compound; space group; system; experimental value; theory; result
cubic germanium dioxide; Pa3̄, No. 205; -; "GeO2 (phase not stated): density = 4.25 g/cm³; GeO2 (rutile, P42/mnm): band gap = 4.68 eV"; HSE06; "computed least direct gap 3.19 eV; density 6.77 g/cm³; energy above competing phases 249 meV/atom"
cubic Ca₂SnS₄; Fd3̄m, No. 227; -; Ca2SnS4 (orthorhombic, Pnma): density = 2.9256 g/cm³ (calculated from X-ray cell); r2SCAN+rVV10; "density 3.11 g/cm³; energy above competing phases 99 meV/atom; cohesive energy 4.43 eV/atom"
tetragonal Ca₄NiO₅; P4/nmm, No. 129; -; -; r2SCAN+U; net moment 0.00 μB/atom
rhombohedral MoRe₇Fe₄; R3m, No. 160; (101̄1) surface; -; r2SCAN; surface energy 2.96 J/m2
monoclinic CeCuSe₂; P2₁/c, No. 14; -; -; r2SCAN; bulk modulus 64 GPa
tetragonal Ni₃CdZn₄; I4̄2m, No. 121; -; -; HSE06; computed band gap 0.00 eV
half-Heusler TiPtSb; -; -; -; r2SCAN+rVV10; energy of formation -0.72 eV/atom
orthorhombic LiMn₂Pd₃; Pmmm, No. 47; -; -; r2SCAN; volume 14.4 Å³/atom
YNiRuIrPdZn; P4/nmm; -; -; r2SCAN; net moment 0.00 μB/atom
monoclinic ZrAs₂O₅; P2₁/c, No. 14; -; -; r2SCAN+rVV10; net moment 0.00 μB/atom
Li3SrGaSe4; Pnma; -; -; r2SCAN; "density 3.70 g/cm³; cohesive energy 3.61 eV/atom"
monoclinic MnTiO(PO₄); C2/c, No. 15; -; -; r2SCAN+U; "largest atomic moment 4.23 μB; magnetisation 0.00 T; lead of parallel spins over the best other order -92 meV per magnetic atom"
MnB4O7; Pmn21; double counting: following, bands: pbesol, kelvin: 600; -; PBEsol+DMFT at 600 K, paramagnetic; "gap of the paramagnet by DMFT 6.3 eV; paramagnet's largest lasting local moment along one axis by DMFT 4.91 μB; largest instantaneous local moment along one axis by DMFT 4.91 μB"
orthorhombic SrTiC; Pmmn, No. 59; -; -; r2SCAN; energy of formation -0.38 eV/atom
orthorhombic HfFe₂Si₂; Pbcm, No. 57; (100) surface; -; r2SCAN; surface energy 2.12 J/m2
tetragonal Zn₂SeS; P4̄2c, No. 112; -; -; r2SCAN+rVV10; bulk modulus 74 GPa